Compound, Space group, Functional, Ga–neighbour distance averaged over the 12 closest atoms [Å]
orthorhombic Hf₄Zr₂AlGa intermetallic, "Pmm2, #25", r2SCAN meta-GGA, 3.073